Sc4CN in #10 / r2SCAN meta-GGA / Sc 3d PDOS per atom integrated over occupied states 1.7 / normalized first moment of the occupied Sc 3d projected density of states about EF -2.05 eV / C 2p PDOS per atom integrated over occupied states 3.5 / normalized first moment of the occupied C 2p projected density of states about EF -2.49 eV / N 2p PDOS per atom integrated over occupied states 4.3 / normalized first moment of the occupied N 2p projected density of states about EF -4.10 eV
C6H14CuN2O5 in C2/c / r2SCAN+rVV10 / N 2p PDOS per atom integrated over occupied states 4.1 / VBM-referenced center of mass of the occupied N 2p partial DOS -5.95 eV / H 1s PDOS per atom integrated over occupied states 0.6 / VBM-referenced center of mass of the occupied H 1s partial DOS -6.19 eV / Cu 3d PDOS per atom integrated over occupied states 9.3 / VBM-referenced center of mass of the occupied Cu 3d partial DOS -1.97 eV
Nd2Zn15Ge2 in #166 / r2SCAN meta-GGA / Nd 5d PDOS per atom integrated over occupied states 3.2 / normalized first moment of the occupied Nd 5d projected density of states about EF -2.61 eV / Zn 3d PDOS per atom integrated over occupied states 10 / normalized first moment of the occupied Zn 3d projected density of states about EF -7.97 eV / Ge 4s PDOS per atom integrated over occupied states 1.6 / normalized first moment of the occupied Ge 4s projected density of states about EF -8.98 eV
AlV3O9 in #15 / r2SCAN meta-GGA / Al 3p PDOS per atom integrated over occupied states 0.6 / VBM-referenced center of mass of the occupied Al 3p partial DOS -4.01 eV / V 3d PDOS per atom integrated over occupied states 2.9 / VBM-referenced center of mass of the occupied V 3d partial DOS -3.36 eV / O 2p PDOS per atom integrated over occupied states 4.8 / VBM-referenced center of mass of the occupied O 2p partial DOS -2.32 eV
RbTiNbO5 in #62 / r2SCAN meta-GGA / O 2p PDOS per atom integrated over occupied states 4.9 / VBM-referenced center of mass of the occupied O 2p partial DOS -1.94 eV
Mo5C2 in #15 / r2SCAN meta-GGA / Mo 4d PDOS per atom integrated over occupied states 5.1 / normalized first moment of the occupied Mo 4d projected density of states about EF -3.03 eV / C 2p PDOS per atom integrated over occupied states 3.2 / normalized first moment of the occupied C 2p projected density of states about EF -5.32 eV
SmNi9In2 in #127 / r2SCAN meta-GGA / Sm 5d PDOS per atom integrated over occupied states 2.4 / normalized first moment of the occupied Sm 5d projected density of states about EF -2.81 eV / Ni 3d PDOS per atom integrated over occupied states 8.8 / normalized first moment of the occupied Ni 3d projected density of states about EF -2.09 eV / In 5s PDOS per atom integrated over occupied states 1.2 / normalized first moment of the occupied In 5s projected density of states about EF -6.74 eV
Cr3Rh3S8 in #2 / r2SCAN meta-GGA / Cr 3d PDOS per atom integrated over occupied states 4.8 / normalized first moment of the occupied Cr 3d projected density of states about EF -2.88 eV / Rh 4d PDOS per atom integrated over occupied states 7.9 / normalized first moment of the occupied Rh 4d projected density of states about EF -3.20 eV / S 3p PDOS per atom integrated over occupied states 4.5 / normalized first moment of the occupied S 3p projected density of states about EF -4.51 eV
K3Ac3PaS8 in #166 / r2SCAN+rVV10 / Pa 5f PDOS per atom integrated over occupied states 1.8 / VBM-referenced center of mass of the occupied Pa 5f partial DOS -1.24 eV / S 3p PDOS per atom integrated over occupied states 4.7 / VBM-referenced center of mass of the occupied S 3p partial DOS -3.29 eV
RuCuZn6 in Cmmm / r2SCAN meta-GGA / Ru 4d PDOS per atom integrated over occupied states 8.1 / normalized first moment of the occupied Ru 4d projected density of states about EF -2.17 eV / Cu 3d PDOS per atom integrated over occupied states 9.8 / normalized first moment of the occupied Cu 3d projected density of states about EF -3.52 eV / Zn 3d PDOS per atom integrated over occupied states 10 / normalized first moment of the occupied Zn 3d projected density of states about EF -7.82 eV
BaPdCuP2 in #119 / r2SCAN meta-GGA / Ba 5p PDOS per atom integrated over occupied states 6.0 / normalized first moment of the occupied Ba 5p projected density of states about EF -12.98 eV / Pd 4d PDOS per atom integrated over occupied states 9.4 / normalized first moment of the occupied Pd 4d projected density of states about EF -3.17 eV / Cu 3d PDOS per atom integrated over occupied states 9.8 / normalized first moment of the occupied Cu 3d projected density of states about EF -2.96 eV
CHKN2 in P212121 / r2SCAN+rVV10 / K 3p PDOS per atom integrated over occupied states 6.0 / VBM-referenced center of mass of the occupied K 3p partial DOS -12.20 eV / C 2p PDOS per atom integrated over occupied states 2.0 / VBM-referenced center of mass of the occupied C 2p partial DOS -4.31 eV / N 2p PDOS per atom integrated over occupied states 4.0 / VBM-referenced center of mass of the occupied N 2p partial DOS -2.95 eV